formula  space group  functional  heat of formation [eV per atom]
Nb2Se  P4/nmm  rev-vdW-DF2  -0.54